{"compound": "Sr₂Au₃Si", "space_group": "Pmm2, #25", "system": "(111) surface, top layer Au, then Au and 2 Sr", "method": "r²SCAN", "electron work function [eV]": 3.28}
{"compound": "(Y₀.₈₇₅Gd₀.₁₂₅)₂O₃", "space_group": "Ia3̄, #206", "system": "configurationally random alloy", "method": "r²SCAN", "formation energy [eV per atom]": -3.85}